| compound | symmetry | case | method | remark | result |
|---|---|---|---|---|---|
| quartz (silica) | No. 154 | mercury on the silicon site (Hg(Si)), net spin 0 μB at charge 0 and 1 μB at charge -1, in a metastable form at charge -1 | HISS | a lower electronic state was found; such values missed their lab check | structural relaxation energy of the q = 0 state from the atomic positions of the q = -1 state 2.53 eV; structural relaxation energy of the q = -1 state from the atomic positions of the q = 0 state 5.11 eV |
| CH2NH adsorbed on Al-terminated RuAl(100) | - | - | RPBE//rev-vdW-DF2 | the same calculation in rev-vdW-DF2 missed its lab check on binding energies | adsorption free energy in the harmonic approximation at 200 °C and 10 Pa 0.14 eV; adsorption free energy in the harmonic approximation at 300 °C and 10 Pa 0.41 eV; adsorption free energy in the harmonic approximation at 400 °C and 10 Pa 0.67 eV |
| boron nitride | No. 216 | nitrogen-site vacancy (V(N)), charge 0, spin 1/2, about D2d symmetry, nucleus: B with 3 N at 1.53 to 1.60 Å, with the most spin, mean of 4 alike | PBEsol on HSE06 geometries | - | ¹¹B Fermi contact term A_iso 109 MHz; ¹¹B anisotropic hyperfine constant b (A∥ = a + 2b) 13.0 MHz; net unpaired spin inside the atomic Voronoi polyhedron 0.185 electrons |
| bare W(110) | - | reaction Ru(tmm)(CO)3 → C7H5O3Ru* + H* (by C-H scission; Ru(tmm)(CO)3 = tricarbonyl(trimethylenemethane)ruthenium) at a full inhibitor layer of trimethoxy(propyl)silane (bound by Si(nPr)(OMe)3 → SiC5H13O2* + CH2O* + ½ H2; 2.0 per nm²), less one molecule per cell,, 1.48 nm² cell | r²SCAN+rVV10 | the reference layer relaxed to a lower form | transition-state C–H distance (reacting atoms) 1.56 Å; transition-state H–W distance (reacting atoms) 3.10 Å; transition-state C–W distance (reacting atoms) 2.32 Å |
| paired Al_Hf and V_O at the 180° DW on (010) in o-HfO2 (Pca2_1) | - | with the tetragonal pattern reversed and the polar layers in register, which is locally Pbca, charge +1, defect at (0, 0, 0) and (-0.25, -0.25, -0.25) of the non-polar parent's cell, 3-fold O site, one defect per 53 Å² of wall, wall moving with oxygen crossing the cation plane | r²SCAN+rVV10 | not checked against measurements; the defect partly reverses its neighbours; the defect changes its form as the wall passes; a layer can be half reversed, so the wall's places are only nominal; uncorrected for its images' field, which can attract the wall | Eb (wall step through the defect, easier direction) 0.826 eV; energy barrier for the domain wall to step through the defect in the harder direction 0.890 eV; overall energy barrier for the domain wall to pass the defect, easier direction 1.125 eV; Ea for domain-wall motion past the defect (overall, hard direction) 1.361 eV |
| 2×1-reconstructed Si0.5Ge0.5(100) surface, one H per dimer atom | - | etch step (*Si)2(*SiH)GeH + Cl2(g) → (*Si)2GeHCl + *SiHCl (Cl2 breaking the Ge-Si dimer bond), at a site where one Ge atom starts bonded to H at 1.54, Si at 2.40, Si at 2.41, Si at 2.44 Å, 1.22 nm² cell | r²SCAN+rVV10 | this method missed its lab check on barriers; a lower path may exist; one random arrangement of the alloy | E(TS) − E(adsorbed state) 0.29 eV; transition-state energy relative to the separated reactants 0.04 eV; reverse barrier 3.24 eV; Ea,overall (largest rise from any state to a later one) 0.29 eV |
| clean GaN(0001)-(2×2) with Ga adatoms | - | reaction PH3(g) → PH2* + H* (dissociative adsorption; PH2 goes to the Ga rest atom and H to the Ga adatom) at an adatom and the nearest rest atom (bare Ga and bare Ga), 1.05 nm² cell | r²SCAN+rVV10 | - | ZPE shift of the forward reaction barrier, from the adsorbed state -0.14 eV; ZPE correction to the transition state energy, referenced to the separated reactants -0.04 eV; ΔZPE_ads before reaction 0.10 eV; ΔE_ZPE of the product state, referenced to the separated reactants 0.03 eV |
| Ir2BaP2 | No. 139 | r2SCAN structure | r²SCAN with spin–orbit coupling + Boltzmann transport with a constant mean free path | not checked against measurements | transverse orbital magnetoresistance Δρ/ρ at Bλ = 100 T nm (averaged over three axes) 0.50 %; transverse orbital magnetoresistance Δρ/ρ at Bλ = 1000 T nm (averaged over three axes) 23 %; orbital contribution to the longitudinal magnetoresistance at Bλ = 100 T nm, averaged over x, y and z 0.26 %; orbital contribution to the longitudinal magnetoresistance at Bλ = 1000 T nm, averaged over x, y and z 11 % |
| the gas-phase dissociative electron attachment e⁻ + AlH(NHtBu) → AlH⁻ + NHtBu | - | - | CCSD(T)//ωB97X-D3(BJ) | not checked against measurements | thermochemical threshold Eth(0 K) 2.60 eV |
| monoclinic zirconia | - | titanium on the zirconium site (Ti(Zr)), charge +2, spin 1, about C1 symmetry, nucleus: Ti with 7 O at 1.89 to 2.17 Å, part of the defect, 2.11 Å from the atom with the most spin | HSE06 | not checked against measurements; a lower, rearranged state exists | ⁴⁷Ti QCC -22.0 MHz; EFG asymmetry parameter η 0.73 |
| calcium nickel nitride | No. 131 | r2SCAN structure | HSE06 + Boltzmann transport with a constant mean free path | the same calculation in r2SCAN missed its lab check; so anisotropic that a polycrystal's value can lie far from the mean; numerically unsure, as it hardly conducts in one direction | Hall carrier density at 295 K from the absolute value of the average Hall coefficient 5.00 ×10²² cm⁻³ |
| freestanding Hf0.5Zr0.5O2 membrane with (100) faces and 6 cation layers, derived from the monoclinic P21/c polymorph | - | Hf and Zr in alternate planes, at -3% biaxial strain, bare | HSE06 on r²SCAN+rVV10 geometries | not checked against measurements; the k-mesh can miss a band edge | EA (bulk band edge, mean of both faces) 2.76 eV |
| bcc magnesium | - | - | HSE06 | not checked against measurements; the lattice has imaginary phonons at 295 K in one or more functionals | ρλ at constant λ 8.66 ×10⁻¹⁶ Ω m² |
| amorphous InGaZnO_x (In/Ga/Zn molar ratio 2/2/1) | - | O atom (bonded to 3 In and 1 Zn; 3.22 Å from the defect) at interstitial H (charge +1; as a hydroxyl; nearest metals Zn at 2.5 Å, Zn at 2.6 Å, Ga at 2.7 Å, In at 2.7 Å and In at 2.9 Å) | r²SCAN | not checked against measurements; a learned potential made the glass; without the cell's charged background, about 0.2 eV higher per unit of positive charge; with the core hole its sign may differ | initial-state O 1s core-level shift (CLS) from the mean O binding energy in the defect-free film 0.34 eV; initial-state ΔBE(O 1s) vs. the same atom without the defect 0.39 eV |
| few-layer WSe2 (7 layers, AbA BcB CaC AbA BcB CaC AbA stacking order) | - | sites lettered from the bottom, anions in capitals | optB86b-vdW | not checked against measurements | valence band edge referenced to the upper vacuum level -5.128 eV; E_CBM w.r.t. the vacuum above the top surface -4.183 eV |
| gas-phase reaction Mo(EtCp)(CO)2(NO) + H2 → MoH(CO)2(NO) + EtCpH | - | - | PBE0-D3(BJ) | - | magnitude of the imaginary frequency at the transition state 1322 cm^-1; d‡(H···H), breaking bond 1.168 Å; TS Mo-C bond distance (cleaving bond) 3.295 Å; internuclear distance of the partially formed C-H bond in the activated complex 1.302 Å; internuclear distance of the partially formed Mo-H bond in the activated complex 1.847 Å |
| monoclinic HfO2 | P21/c | interstitial W, charge +1, spin 1/2, about C1 symmetry, nucleus: O with 4 Hf at 2.13 to 2.35 Å, 2.85 Å from the atom with the most spin | HSE06 | - | Fermi contact hyperfine coupling a_iso of ¹⁷O -30.6 MHz; anisotropic part b of the ¹⁷O hyperfine interaction (A∥ = a_iso + 2b) -6.57 MHz; ¹⁷O NQCC 0.60 MHz; EFG asymmetry parameter η 0.78; net unpaired spin inside the atomic Voronoi polyhedron 0.059 electrons; Ns↑ − Ns↓ in the atom's PAW sphere 0.004 electrons |
| β-Si3N4(0001) with surface densities of 6.0 NH2/nm² and 6.0 NH/nm² | - | etch step (*N)SiF3 + PF5(g) → *N(PF4) + SiF4(g) (PF5 breaking the last Si-N back bond; once the site has reacted with 2 HF; the site also has a dative bond), 1.50 nm² cell | r²SCAN+rVV10 | this method missed its lab check on barriers; a higher saddle may lie on the way; other bonds change too; the reference surface relaxed to a lower form | E(TS) − E(adsorbed state) 1.53 eV; transition-state energy relative to the separated reactants 1.18 eV; overall barrier height with desorption, max(Ej − Ei) for state j after state i 1.53 eV |
| Si–O bond cleavage in Si(OH)F2-OSiH3 (SiO2 cluster model) by HF with acetic acid in aqueous solution | - | 3 further explicit waters, etchant at 1 mol/L, its parts already together, associative path | ωB97M-V/C-PCM//B3LYP-D4 | this method missed its lab check; the change with temperature is unreliable | log10 of the Eyring rate constant per bond (s⁻¹) at 80 °C and 1 M preassociated etchant 3.7 |
| fluorine interstitial defect in amorphous In-Ga-Zn oxide of metal composition In:Ga:Zn = 4:2:3 | - | at a site where it rests at charge -1 as a fluoride ion, with F bonded to Zn at 2.14 Å, In at 2.26 Å, In at 2.30 Å, Fermi level at the conduction band minimum, against ½F2 | DD-PBE0 | a learned potential made the glass; not checked against measurements; one site in one model | formation energy at charge -1 -3.79 eV |
| gaseous RuF(CO) | - | name: carbonylfluororuthenium | binary-encounter-Bethe (BEB) theory on Hartree-Fock orbitals with an ωB97M-V threshold | not checked against measurements; its ionization threshold is unsure; Hartree-Fock's electronic state may differ from DFT's | ⟨σ_ion v⟩ for Maxwellian electrons at kT_e = 2 eV 1.9e-16 m³/s; ⟨σ_ion v⟩ for Maxwellian electrons at kT_e = 3 eV 1.5e-15 m³/s; ⟨σ_ion v⟩ for Maxwellian electrons at kT_e = 5 eV 9.4e-15 m³/s; ⟨σ_ion v⟩ for Maxwellian electrons at kT_e = 10 eV 5.1e-14 m³/s |
| N-doped tetragonal (P42/nmc) ZrO2 with N on 3.12% of anion sites and charge-compensating O vacancies on 1.56% of O sites | - | stress-free, Zr32O61N2 cell | r²SCAN | not checked against measurements | shortest pseudocubic lattice parameter 5.096 Å; intermediate pseudocubic lattice parameter 5.101 Å; length of the longest pseudocubic cell edge 5.206 Å |
| gaseous Zn(SiCl3)Cl | - | name: chloro(trichlorosilyl)zinc | B2GP-PLYP-D3(BJ)//ωB97X-D3(BJ) | not checked against measurements | first vertical ionization energy 10.50 eV; IE_ad 9.87 eV; vertical EA 0.15 eV; EA_ad 1.26 eV; vertical detachment energy of the anion 2.41 eV |
| orthorhombic ruthenium diboride | - | - | rev-vdW-DF2 | has imaginary modes | top of the phonon spectrum, neglecting LO/TO splitting 817 cm^-1; zero-point vibrational energy 0.086 eV/atom; vibrational contribution to the molar entropy at 298 K, per mole of formula units 40.8 J/(mol K) |
| supported Ni_6 cluster on hydroxylated α-Al2O3(0001) at a bridging-OH density of 15.3 nm⁻² | - | lowest form found, unreacted with the surface | PBEsol | the same calculation in r2SCAN+rVV10 missed its lab check; the program warned about an electronic state; a cluster changed between flat and heaped in this method; the flat form isn't level | per-atom dissociation energy of the supported cluster into isolated adatoms 1.81 eV; E_form per atom (vs. bulk metal) 2.16 eV; cluster binding energy per atom with respect to atoms in vacuum (> 0 if bound) 3.30 eV; fragmentation energy, N → 4 + 2 atoms, both fragments adsorbed 2.88 eV; fragmentation energy, N → 3 + 3 atoms, both fragments adsorbed 3.40 eV |
| clean Rh(111) | - | surface Rh atom (bonded to 9 Rh, and to Nb of the adsorbate; 0.1 Å below the adsorbate-free surface's top heavy atom) beside intact adsorbed NbCl5, coverage 1.01 per nm² | PBEsol ΔSCF on r²SCAN+rVV10 geometries | its lab check passed, but had no case like this; at best metastable, as a reacted form is lower | Fermi-referenced Rh 3d5/2 XPS binding energy calibrated to a single measured peak 307.02 eV; Rh 3d5/2 CLS relative to the substrate component -0.20 eV |
| AlCl3 on unpassivated, bare Ni(100) | - | coverage 1.04 per nm², intact | r²SCAN+rVV10 | at best metastable, as a reacted form is lower in r2SCAN+rVV10 | shortest interfacial Al-Ni bond, adsorbate Al to substrate Ni 2.26 Å; shortest interfacial Cl-Ni bond, adsorbate Cl to substrate Ni 2.33 Å; largest Al-Cl bond length change upon adsorption 0.272 Å |
| cyclo[C(CH2CH3)(SiH)CHCHCHCH]* decomposition to adsorbed ethylcyclopentadienyl and SiH* over Ni/Si-terminated NiSi(111) | - | - | harmonic transition-state theory on optB88-vdW//rev-vdW-DF2 | the same calculation in rev-vdW-DF2 missed its lab check on barriers | log10 kb (s⁻¹ per site, unit coverages) at 300 °C 0.5 |
| CO2 on a Si(100)-(2×1) slab whose dimer atoms each carry one H | - | coverage 0.85 per nm², intact | r²SCAN+rVV10 | at best metastable, as a reacted form is lower in r2SCAN+rVV10 | shortest adsorbate-surface C(ads)···H(surf) contact (non-bonded) 2.72 Å; largest C-O bond length change upon adsorption 0.002 Å |
| SiO2 with an underlying Si3N4 layer | - | N vacancy (charge +1; 5.8 Å into the amorphous Si3N4 from the interface; nearest its centre are Si at 1.6 Å, Si at 1.6 Å and N at 2.5 Å) in a stack | PBEsol on HSE06 geometries | atoms' shifts narrowly missed their lab check; one small model of the interface; atoms move off their sites | defect-induced initial-state Si 2p binding-energy shift for one atom 1.6 Å from the defect center (lower-valued of 2 site types at that distance) 0.24 eV; change in Si 2p binding energy on introducing the defect (initial-state model, single atom, higher in value of 2 kinds of site 1.6 Å from the defect centre) 0.68 eV; initial-state contribution to the defect-induced N 1s binding-energy shift of an atom 2.5 Å from the defect's center 0.95 eV; defect-induced initial-state N 1s binding-energy shift for one atom 2.6 Å from the defect center (lower-valued of 2 site types at that distance) 0.36 eV; change in N 1s binding energy on introducing the defect (initial-state model, single atom, higher in value of 2 kinds of site 2.6 Å from the defect centre) 0.72 eV; initial-state contribution to the defect-induced N 1s binding-energy shift of an atom 2.9 Å from the defect's center 0.22 eV |
| TiSi | Pnma | N trapped at a vacancy of Ti, N next to 2 Si and 3 Ti | RPBE on rescaled r²SCAN geometries | not checked against measurements | Eb of interstitial N to the vacancy (no ZPE, Eb > 0 for attraction) 0.58 eV; energy released when the vacancy captures an interstitial N atom (positive if exothermic, with r²SCAN zero-point correction) 0.58 eV |
| niobium trialuminide | No. 139 | niobium self-interstitial (Nb(i)), having pushed one Al off its site, D022 structure | r²SCAN + defect scattering theory | not checked against measurements; only the initial slope, as a whole at.% may add far less; less reliable, as a host atom has left its site; may not be converged with the cell's size | orientationally averaged specific residual resistivity (dilute limit) 426 μΩ cm per at.%; dilute-limit defect resistivity per at.% for current along a 440 μΩ cm per at.%; c-axis residual resistivity per atomic percent in the dilute limit 397 μΩ cm per at.% |